DFT results

Q: What does r2SCAN+SOC give for a Mo-for-Nb substitution in WC-type niobium nitride (site fraction 1/18)?
A: The density of states within about 0.4 eV of the Fermi level is 0.086 states/eV per atom.

Task: estimate the r2SCAN meta-GGA result for a neutral La vacancy (next to 4 Cu and 3 Ir) in La4Ir3Cu (Pmm2) (32-atom cell).
Answer: density of states within about 0.4 eV of the Fermi level 0.485 states/eV per atom

Task: estimate the SCAN result for a neutral Al-on-Ag antisite defect in BaAgAlGe$_2$ (I$\bar{4}$m2) (supercell size: 25 atoms).
Answer: density of states within about 0.4 eV of the Fermi level 0.366 states/eV per atom

Task: estimate the DFT-LDA result for OsRuRh$_8$ (P2/m).
Answer: density of states within about 0.4 eV of the Fermi level 1.203 states/eV per atom and energy of mixing from RuRh4 and OsRh4 in the R-3m structure -2.065 meV/atom